Simulation summary

Sc₂YN₃ [C2/m, #12], substitutional silicon on the nitrogen site (site 1 of 2), 1-in-15 replacement; PBE; a-axis lattice constant 5.817 Å; unit-cell parameter b 9.976 Å; unit cell dimension c 3.343 Å; ⟨dNN⟩ (dopant site, 6-fold coordination) 2.556 Å; change in average atomic volume 4.366 %
Al₇P₃As₄ [C2, #5]; PBE; a-axis lattice constant 12.59 Å; unit-cell parameter b 5.635 Å; unit cell dimension c 8.908 Å; crystallographic density Dx 3.087 g/cm³; nearest-neighbor distance averaged over all atoms 2.415 Å; lattice angle β of the conventional cell 98.16 °